First-principles data

When tetragonal lithium oxide (Li2O) (space group No. 136) (uniaxial strain ε = +0.75% along [100]) is calculated with r2SCAN meta-GGA, the strain energy is -0.129 meV per atom and the longitudinal stress in uniaxial tension (+) or compression (−) is 0.093 GPa.

We ran r2SCAN+D3(BJ)-ATM on orthorhombic KNa2ZnH5 (space group No. 71) (-1.5% biaxial strain parallel to (001), zero out-of-plane strain) and found that its strain energy is 1.533 meV per atom and its half-trace of the in-plane stress tensor (compression negative) is -1.349 GPa.

When rhombohedral InCu2Sn4 (space group No. 166) (ε_biax = -2% in the (11-20) plane) is calculated with PET-OMAD-S (machine-learned potential), the strain energy is 3.847 meV per atom and the half-trace of the in-plane stress tensor (compression negative) is -1.329 GPa.

When cubic barium zinc tungstate (Ba2ZnWO6) (space group No. 225) (+3.6% biaxial strain parallel to (110), zero out-of-plane strain) is calculated with DFT (PBEsol), the strain energy is 31.55 meV per atom and the half-trace of the in-plane stress tensor (compression negative) is 9.668 GPa.